Calculated properties

a (001) superlattice of perovskite SrTiO3 and SrSnO3, 1 and 1 cation planes in turn, stress-free, space group P1, pseudocubic axes a ≤ b
functional: PBEsol on r2SCAN+rVV10 geometries
remark: not checked against measurements; its symmetry isn't settled
mean Born dynamical charge of tin in the a direction: 4.24 e
mean tin dynamical effective charge along the b axis: 4.24 e
mean cc component of the Born effective charge tensor of Sn: 5.16 e
mean Born dynamical charge of oxygen in the a direction: -2.66 e
mean oxygen dynamical effective charge along the b axis: -2.67 e
mean cc component of the Born effective charge tensor of O: -2.69 e

cleavage of the Mo(C₂H₄)(CO)₃–CO bond in gas-phase Mo(C₂H₄)(CO)₄
functional: PBE0-D3(BJ)//ωB97X-D3(BJ)
remark: not checked against measurements
BDE(0 K): 1.70 eV

hydroxylated m-ZrO₂(1̄11) with 4.5 bridging OH/nm², reaction O-[C3H9Si]* + Hf(NMe2)4 → O-Hf(NMe2)3* + [C3H9Si]NMe2 (Hf(NMe2)4 = tetrakis(dimethylamido)hafnium) at a full inhibitor layer of (dimethylamino)trimethylsilane (bound by SiMe3(NMe2) + H* → SiC3H9* + C2H7N; 3.0 per nm²), less one molecule per cell,, surface cell area 1.33 nm²
functional: ωB97M-V//r2SCAN+rVV10
remark: not checked against measurements
reaction energy before product desorption, relative to the separated reactants: -0.31 eV

the gas-phase dissociative ionization e⁻ + Cu(NH2)(acac) → Cu(acac)⁺ + NH2 + 2 e⁻, acac: acetylacetonato
functional: B2GP-PLYP-D3(BJ)//ωB97X-D3(BJ)
remark: not checked against measurements
0 K thermochemical threshold energy: 10.07 eV

bare Ru(0001) slab, tetrakis(dimethylamido)titanium adsorbed on a full inhibitor layer of (dimethylamino)trimethylsilane (bound by SiMe3(NMe2) → SiC5H14N* + ½ H2; 1.9 per nm²), less one molecule per cell,, surface cell area 1.57 nm²
functional: transition-state theory on rev-vdW-DF2//r2SCAN+rVV10
remark: not checked against measurements; with estimated vibrations
Arrhenius activation energy of molecular desorption at 250 °C: 1.41 eV
log10 k_des (k_des in s⁻¹) for desorption of the intact molecule at 150 °C: 7.0
log10 k_des (k_des in s⁻¹) for desorption of the intact molecule at 250 °C: 10.2
log10 k_des (k_des in s⁻¹) for desorption of the intact molecule at 350 °C: 12.4

amorphous In-Ga-Zn oxide (In:Ga:Zn = 2:3:1), In atom (with a share of the trapped electrons; neighbours O at 2.14, 2.16, 2.17 and 2.28 Å; nearest metal In at 2.95 Å; 1.53 Å from the defect) at an O vacancy holding one H (charge -1; as H on metal; the missing O was bonded to 2 In, 1 Ga and 1 Zn; nearest metals In at 1.5 Å, In at 1.8 Å, In at 2.6 Å, In at 2.8 Å and Ga at 3.4 Å)
functional: HSE06 on r2SCAN geometries
remark: such values missed their lab check, which had only other elements; a learned potential made the glass; metals trap two of the electrons, and in HSE06 such forms are almost never as stable as charge +1
quadrupole coupling constant C_Q of ¹¹⁵In: -101 MHz
asymmetry ηQ of the quadrupole coupling tensor: 0.78

the reaction HCOOH* + Cl* → HCOO* + HCl* on Co(0001)
functional: optB88-vdW//rev-vdW-DF2
remark: the same calculation in rev-vdW-DF2 missed its lab check; the top lies below the separated reactants or products
E_act vs. separately adsorbed reactants: 0.87 eV

a 3-atom Cu cluster on a free monolayer of MoS2, with one top S in 16 missing, lowest form found, unreacted with the surface
functional: DFT (PBEsol)
remark: the same calculation in r2SCAN+rVV10 missed its lab check
excess energy per atom relative to the bulk metal: 1.07 eV
average binding energy per atom of the supported cluster, free-atom reference (positive = bound): 3.00 eV

Ni₂Al₃(101̄1) (space group P3̄m1), outer planes as cut: Ni/Ni/Al/Al2 at depths of 0.0/0.1/1.4/1.5 Å, axes: 4.0 × 4.0 × 4.9 Å
functional: RPBE//rev-vdW-DF2
remark: not checked against measurements
electron work function: 4.2 eV

polar orthorhombic (Pca21) ZrO₂ with Ba on 3.12% of the cation sites and compensating vacancies on 1.56% of the O sites, (111) film, equibiaxial strain -2%, one SQS realization, cell contents Zr₃₁BaO₆₃
functional: r2SCAN+rVV10
mean Z* of Ba: 2.88 e
mean Z* of Zr: 5.36 e
mean Z* of O: -2.68 e

SiN/t-MoSi₂(112) (Si-terminated)
functional: rev-vdW-DF2
remark: the surface itself rearranges
minimum adsorbate–surface N–Si distance: 1.81 Å
minimum adsorbate–surface N–Mo distance: 2.26 Å
nearest-neighbor distance from adsorbate Si to surface Si: 2.45 Å
minimum adsorbate–surface Si–Mo distance: 2.68 Å
N–Si bond distance in the adsorbate: 1.88 Å

interstitial hydrogen in amorphous gallium zinc oxide (Ga:Zn = 1:1), mean over samples
functional: HSE06 (relaxed in HSE06) + transition-state theory with r2SCAN prefactors
remark: a learned potential made the glass; the activation energy is too high, to judge by measurements
log10 of the defect diffusion coefficient in cm²/s for charge state +1 at 100 °C: -17.3
log10 of the defect diffusion coefficient in cm²/s for charge state +1 at 200 °C: -14.0
log10 of the defect diffusion coefficient in cm²/s for charge state +1 at 300 °C: -11.7
log10 of the defect diffusion coefficient in cm²/s for charge state +1 at 400 °C: -10.2

a-In–Ga–Zn–O with cation ratio In:Ga:Zn = 5:1:3, O atom (bonded to 3 In and 1 Zn; 3.84 Å from the defect) at interstitial H (charge -1; as a hydroxyl; nearest metals In at 2.4 Å, In at 2.6 Å, In at 2.6 Å, Ga at 2.7 Å and In at 3.0 Å)
functional: LAK on r2SCAN geometries
remark: such values missed their lab check; a learned potential made the glass; the structure isn't a minimum in HSE06; it may ionize in a larger cell; metals trap two of the electrons, and in HSE06 such forms are almost never as stable as charge +1
electric quadrupole coupling constant C_Q of the O-17 nucleus: -1.71 MHz

dissociative attachment process e + GaH(OH)₂ → H⁻ + Ga(OH)₂ in the gas phase
functional: PBE0-D3(BJ)//ωB97X-D3(BJ)
remark: not checked against measurements
0 K thermochemical threshold energy: 2.64 eV

reaction Al(iPr-amd)I* → AlI* + iPr-amd* on Al/Co-terminated CoAl(110), iPr-amd: N,N'-diisopropylacetamidinate
functional: RPBE//rev-vdW-DF2
remark: a bond is so stretched that an adsorbate may be little more than its pieces; the program warned about an electronic state; the barrier may be far too high, as the path may not begin at the reactant's lowest pose
Ea from the adsorbed reactant: 2.27 eV

amorphous In-Ga oxide (In:Ga = 3:1), O atom (bonded to 2 In and 1 Ga; 3.42 Å from the defect) (the lower in coupling of 2 such) at interstitial H (charge +1; as a hydroxyl; nearest metals In at 2.5 Å, In at 2.7 Å, In at 2.7 Å, Ga at 2.8 Å and Ga at 2.9 Å)
functional: r2SCAN meta-GGA
remark: such values missed their lab check; a learned potential made the glass; includes a lasting rearrangement of the glass
electric quadrupole coupling constant C_Q of the O-17 nucleus: 5.32 MHz
asymmetry ηQ of the quadrupole coupling tensor: 0.09

Si(100)-(2×1), with one H on each dimer atom, Cl atom (in ClOS; bonded to S) of reacted SOCl2 (split into ClOS (on Si) and Cl (on Si)), coverage 0.85 per nm²
functional: r2SCAN ΔSCF on r2SCAN+rVV10 geometries
remark: not checked against measurements; other products may be lower
initial-state term of ΔEB(Cl 2p3/2) relative to Cl attached to S in SOCl₂ gas: -0.45 eV

solid Ga(C12H22N3)H2 (C12H22N3 has SMILES CN(C)Cc1ccc(CNC(C)(C)C)[n-]1), molecular crystal, space group C2/c, 4 formula units per primitive cell, hypothetical packing copied from the Al analogue
functional: rev-vdW-DF2
d_avg(Ga–N): 2.217 Å
shortest non-bonded C...H distance between molecules: 2.34 Å
shortest intermolecular hydrogen–hydrogen contact distance: 1.97 Å
shortest non-bonded N...C distance between molecules: 3.37 Å
shortest non-bonded Ga...C distance between molecules: 4.28 Å

Re2Al (space group I4/mmm), interstitial C
functional: PBEsol + defect scattering theory
remark: not checked against measurements
orientationally averaged specific residual resistivity (dilute limit): 19.5 μΩ cm per at.%

α-cristobalite SiO2(101) with 4.9 single silanols per nm², reaction O-HfCl3* + NH3 → O-HfCl2(NH2)* + HCl (co-reactant's ligand exchange; following O-H* + HfCl4 → O-HfCl3* + HCl; the grafted Hf is bonded to one O and one OH of the surface), 1.63 nm² cell
functional: r2SCAN+rVV10
remark: the saddle may be that of another motion
difference in zero-point energy between the transition state and the adsorbed state: -0.20 eV
ZPE contribution to the saddle-point energy relative to the separated reactants: -0.07 eV

wurtzite AlN (space group P63mc), Bi on Al's site, charge +2, no free-carrier scattering, averaged over directions
functional: PBEsol (partly with r2SCAN force constants) + T-matrix and Boltzmann transport
remark: the same calculation in r2SCAN missed its lab check on dopants that give free carriers; the defect's scattering is probably a little low; from a small supercell, whose images affect the defect strongly
κL at 300 K with 1 × 10¹⁷ defects/cm³: 309 W/mK
lattice thermal conductivity at 300 K for a defect concentration of 1 × 10¹⁸ cm⁻³: 286 W/mK
kL (300 K, defect conc. 1e19 cm⁻³): 219 W/mK
lattice heat conductivity for 1 × 10²⁰ defects per cubic centimetre at 300 K: 97.5 W/mK
lattice thermal conductivity at 300 K for a defect concentration of 1 × 10²¹ cm⁻³: 23.1 W/mK

gas-phase dissociative electron attachment e⁻ + MgEt(OH) → Mg(OH) + C2H5⁻
functional: ωB97M-V//ωB97X-D3(BJ)
remark: not checked against measurements
0 K thermochemical threshold energy: 2.75 eV

gas-phase electron-impact dissociative ionization e + CF₃CH₂CHF₂ → CHF₂CH₂CF₂⁺ + F + 2e, parent molecule: 1,1,1,3,3-pentafluoropropane
functional: ωB97M-V//ωB97X-D3(BJ)
0 K thermochemical threshold energy: 13.31 eV

a-SiCN:H (39 at.% H, Si₃₆N₂₂C₂₈H₅₄), reaction Si-H + H2 → Si-H + H2 of one molecule with one Si-H bond, for the bond with the lowest-energy transition state found
functional: PBE0-D3(BJ) on r2SCAN+rVV10 geometries
remark: barely checked against measurements; the glass is a bond-switching model; probably about 0.2 eV too low, to judge by coupled cluster on molecules
reaction barrier measured from the molecule's most stable state beside the bond: 1.55 eV